Calculated properties

Hf₄Zr₁₆O₃₇S (P1) by r²SCAN -> theoretical band gap 1.5 eV
SrPbGaTaO6 (R3) by r²SCAN -> formation energy -2.6 eV per atom
pyrochlore cadmium pyrotantalate by r²SCAN -> formation energy -2.5 eV per atom
zirconium tetrachloride (ZrCl₄) (P2₁2₁2) by r2SCAN+rVV10 -> density 2.88 g/cm³, energy above competing phases 31 meV/atom, cohesive energy 4.38 eV/atom [experiment: ZrCl4 (P2/c): density 2.8 g/cm³ (298 K), cohesive energy 4.28 eV per atom (heats of formation)]
Sr3Ge2Sb4 (Cc) by r2SCANh -> theoretical band gap 0.9 eV
Bi₇As₉O₂₄ (P1), As-site Ge by the study of a defect (r2SCAN+rVV10, against HSE06's band edges, with one trapped carrier's self-interaction removed) -> dopant's formation energy in mid-gap 1.58 eV
SrPd3Se4 (Pm-3n) by HSE -> theoretical band gap 0.0 eV
Ra₂Ba₂O(O₂)₃ (P4/mmm), (001) surface by r²SCAN (remark: from the mean of two faces 1.4 eV apart; the crystal distorts in a learned potential) -> semilocal ionisation energy 2.67 eV, semilocal electron affinity 0.78 eV